Formula; Symmetry; System; Functional; Remark; Result
Si2H6 adsorbed on Si-terminated CoSi2(111) precovered with 2.7 (Cp) per nm²; -; 1.49 nm² cell; optB88-vdW//rev-vdW-DF2; "the same calculation in rev-vdW-DF2 missed its lab check on clean surfaces; the search may have missed a lower arrangement of the layer; the clean surface's cell may differ in width"; shift in adsorption energy vs. the clean surface (positive if weaker) -0.06 eV
wurtzite AlN; P63mc; Zr on Al's site next to a vacancy of Al, charge +1, spin 3/2, about Cs symmetry, nucleus: N with 2 Al at 1.84 to 1.85 Å and 1 Zr at 1.96 Å, 3.27 Å from the atom with the most spin; DD-PBE0 on HSE06 geometries; the ground state is unsure; "isotropic part of the nitrogen-14 hyperfine tensor 5.47 MHz; ¹⁴N anisotropic hyperfine constant b (A∥ = a + 2b) 2.28 MHz; Voronoi atomic spin population ρ 0.147 electrons"
zinc-blende SiGe; F-43m; C atom occupying a Si lattice site neighboring H at an interstitial site (C_Si–H_i), chemically ordered alloy, total spin moment of 1 μ_B in the 0 charge state and 0 μ_B in the -1 charge state, with the -1 state in a metastable geometry; r2SCAN + one-dimensional multiphonon theory with HSE06 coupling; "the same atoms are lower as another defect; such values missed their lab check badly, and real capture can be far faster"; σn (direct multiphonon, 300 K, q = 0) 3e-14 cm²
TiCpCl adsorbed on Si/Ti-terminated C54-TiSi2(131) (axes a < b < c); -; -; optB88-vdW//rev-vdW-DF2; the same calculation in rev-vdW-DF2 missed its lab check; ΔE_form (ref. Ti(s), CH4(g), HCl(g), H2(g)) 0.51 eV
reaction CH* → C* + H* on Co/Si-terminated CoSi(100) precovered with 15.4 Si per nm²; -; supercell area of 1.17 nm²; rev-vdW-DF2; "this method missed its lab check on clean surfaces' barriers; the surface itself rearranges; the layer rearranges into a higher form than its reference, and a lower one may exist"; reverse reaction barrier with respect to separately adsorbed products 1.46 eV
monoclinic IGZO; P2/m; N atom occupying an O lattice site neighboring an In vacancy (NO–VIn), Ga and Zn ordered in rows, charge +1, spin 1/2, on the In site with 6 O at a mean 2.19 Å and the O site with 1 Ga and 3 In at a mean 2.15 Å, about C1 symmetry, nucleus: In with 6 O at 2.13 to 2.42 Å, 2.84 Å from the atom with the most spin; HSE06; the isotropic part lacks core polarization; "¹¹⁵In isotropic hyperfine constant 18.6 MHz; axial hyperfine parameter b for indium-115 (with A∥ = a + 2b) 1.91 MHz"
oxidation of the silicon model compound Si(SiH3)2(OH)–H at the Si–H bond with ClO⁻ in water; -; 3 extra explicit H2O, [etchant] = 1 M, multistep oxidation pathway; DLPNO-CCSD(T)/CBS//B3LYP-D4 plus ωB97M-V/SMD solvation; "this method missed its lab check; the change with temperature is unreliable; only the oxidant's O transfer was searched, and its Cl transfer may be much faster"; log10 of the per-bond transition state theory rate in s⁻¹ at 80 °C in 1 M etchant 1.5
Pd2Si; P-62m; Mo migration by the vacancy mechanism, on Pd's site, paired with a vacancy of Pd; r2SCAN; -; "QTAIM (Bader) net atomic charge of Mo at the saddle point 0.44 e; transition-state molybdenum magnetic moment 0 Bohr magnetons; V_rel (saddle point) 1.7 Å³; d_min(Mo-Si) at the TS 2.40 Å; d_min(Mo-Pd) at the TS 2.83 Å"
gaseous PBr2; -; name: phosphorus dibromide; binary-encounter-Bethe (BEB) theory on Hartree-Fock orbitals with an ωB97M-V threshold; this method missed its lab check; total electron-impact ionization cross section at the peak 11.3 Å²
theta-aluminum oxide; -; Al vacancy (VAl), 4-fold O-coordinated Al site, mean distance 1.77 Å, total magnetic moment 2 μB for q = -1 and 1 μB for q = -2, metastable configuration for q = -2; DD-r2SCAN; such values missed their lab check; "vertical emission energy for radiative capture of an electron by the defect in charge state -1 3.34 eV; vertical photoionization energy for electron emission from charge state -2 6.53 eV; vertical luminescence energy for valence-band hole capture, initial defect charge -2 2.12 eV; E_abs for hole photoemission to the valence band from q = -1 (vertical) 5.31 eV"
zinc-blende gallium(III) arsenide; F-43m; Fe at an interstitial site (Fe_i), charge state 0, 2 unpaired spins; HSE06 (partly with r2SCAN force constants) + T-matrix; "not checked against measurements; leaves out scattering by the defect's spin or reorientation"; lowest resonant phonon-scattering frequency, sharp or broad, from the scattering phase shifts 3.6 THz
amorphous 2:3:1 indium-gallium-zinc oxide; -; O atom (bonded to 1 In and 3 Ga at 1.84 to 2.43 Å), quenched structure 6, no defects; r2SCAN with semicore states; "such values missed their lab check; a learned potential made the glass"; ¹⁷O quadrupole coupling C_Q (eQV_zz/h) -3.24 MHz
HF-exposed α-quartz SiO2(0001), 9.7 F nm⁻², with 5.6 HF nm⁻² adsorbed; -; 1.44 nm² supercell; r2SCAN+rVV10; "a rebuilt layer, which a real surface needn't reach; from a provisional projection"; "avg. ICOHP (Si–O back bonds, intact), before modification, surface Si binding 1 added F -9.15 eV; mean ICOHP of the intact Si–O back bonds after modification, for surface Si bonded to 1 added F -9.29 eV"
Al2O3 on (001) silicon; -; "O atom (bonded to 3 Al at 1.83 to 1.85 Å; 2.3 Å from the defect's centre; 2.7 Å into the amorphous Al2O3 from the interface) at an O vacancy (charge 0; 2.8 Å into the amorphous Al2O3 from the interface) in a stack"; HSE06; one small model of the interface; IAO-derived net atomic charge q(O) in the ground state -0.89 e
AlAs; F-43m; recoiling Al atom, bonded to 4 As, 144-atom cell at 0 K, kicked about 3° off [-1-1-1], 68° from pointing at a bonded neighbour, on a line that passes 2.1 Å from the As atom 4.2 Å ahead; r2SCAN molecular dynamics; -; "maximum PKA displacement at a recoil energy of 6.91 eV 3.09 Å; maximum PKA displacement at a recoil energy of 8.29 eV 3.91 Å; maximum PKA displacement at a recoil energy of 9.09 eV 5.14 Å; maximum PKA displacement at a recoil energy of 9.95 eV 5.28 Å"
the reaction Si3H8* → SiH3SiHSiH3* + H* on Si-terminated HfSi(210) (axes b < c < a); -; -; harmonic transition-state theory on RPBE//rev-vdW-DF2; the barrier may be too low, as DFT didn't follow the whole path; "log10 of the reverse rate constant in s⁻¹ at 300 °C, per site at unit coverages 7.8; log10 of the probability of reaction per surface impingement from the gas at 300 °C -1.9"
amorphous 4:2:3 indium-gallium-zinc oxide; -; "In atom (bonded to 5 O; to 6 O without the defect; 2.18 Å from the defect) at an O vacancy with one H 3.5 Å away (charge -1; as H on metal; the missing O was bonded to 3 In and 1 Zn; the metals nearest to the vacant site are In at 1.9 Å, In at 2.2 Å, In at 2.2 Å, In at 2.4 Å and Zn at 2.9 Å)"; LAK on r2SCAN geometries; "such values missed their lab check, which had only other elements; a learned potential made the glass; it may ionize in a larger cell; metals trap two of the electrons, and in HSE06 such forms are almost never as stable as charge +1"; C_Q(¹¹⁵In) 192 MHz
amorphous 2:1:3 indium-gallium-zinc oxide; -; "O atom (bonded to 1 In and 2 Zn; 3.66 Å from the defect) at interstitial H (charge +1; as a hydroxyl; nearest metals Zn at 2.6 Å, Ga at 2.8 Å, In at 2.8 Å, In at 2.8 Å and Ga at 2.9 Å)"; r2SCAN; "such values missed their lab check; a learned potential made the glass; includes a lasting rearrangement of the glass"; "¹⁷O quadrupole coupling C_Q (eQV_zz/h) 5.12 MHz; electric field gradient asymmetry parameter 0.50"
the gas-phase protolysis BCl2CH3 + HCl → BCl3 + CH4; -; -; PBE0-D3(BJ)//ωB97X-D3(BJ); the same calculation in ωB97M-V missed its lab check on activation energies; ΔH‡ (298 K, singlet path, vs. separated reactants) 109.4 kJ mol⁻¹
aminated monoclinic HfO2(001), with 3.8 bridging NH2 and 3.8 bridging OH per nm²; -; "Cl atom (bonded to B, and to Hf of the surface; accepting an H bond from N) of intact adsorbed BCl3, coverage 0.95 per nm²"; r2SCAN ΔSCF on r2SCAN+rVV10 geometries; "not checked against measurements; the surface is metastable, as it has a lower form"; "Cl 2p3/2 BE shift (reference: Cl attached to B in BCl3 vapor) -3.26 eV; initial-state contribution to the chlorine 2p3/2 chemical shift from chlorine bonded to boron in BCl3 vapour -1.61 eV; screening contribution to the Cl 2p3/2 binding energy shift with respect to Cl bound to B in gaseous BCl3 -1.65 eV"
Hf0.5Zr0.5O2 + 3.12 at.% Zn (cation basis), orthorhombic Pbca, antipolar, with 1.56% of O sites empty to balance the dopant charge; -; +2% biaxial strain relative to the polar phase's (111) plane, lowest-energy orientation for this phase, one Zr16Hf15ZnO63 SQS cell; r2SCAN; not checked against measurements; energy relative to the polar orthorhombic Pca2_1 film 5.8 meV per formula unit
HfO2 + 12.5 at.% La (cation basis), orthorhombic Pbca, antipolar, with 3.12% of O sites empty to balance the dopant charge; -; 0% biaxial strain relative to the polar phase's (111) plane, lowest-energy orientation for this phase, one Hf28La4O62 SQS cell; LDA; not checked against measurements; energy relative to the polar orthorhombic Pca2_1 film -2.6 meV per formula unit
H-adsorbed InP(110) (θ = 10.9 H/nm², initially adsorbate-free surface); -; removal of one surface atom as InH3(g), 1.47 nm² supercell; HSE06//r2SCAN+rVV10; "not checked against measurements; a rebuilt layer, which a real surface needn't reach; an upper bound"; energy required for removal at the least strongly held site found, any ligands being taken from the surface 2.43 eV
acidic W–O hydrolysis (cluster: WO2(OH)-OWO2OH, model for: WO3, etchant: aq. H3O⁺); -; 2 extra explicit H2O, [etchant] = 1 M, hydrolysis pathway; r2SCAN-D4/SMD//B3LYP-D4; "this method missed its lab check; rough, as its top isn't a saddle; the metal has fewer neighbors than in many solids, so may react far more easily than its film; the metal may hold too few waters; ωB97M-V's barriers on metals are below measured ones; forms with a further bridge, which can be much lower, were left out"; "Gibbs free energy barrier at 25 °C (largest rise from the reactants or any preceding minimum) 31.3 kJ mol⁻¹; log10 of the per-bond transition state theory rate in s⁻¹ at 25 °C in 1 M etchant 7.3"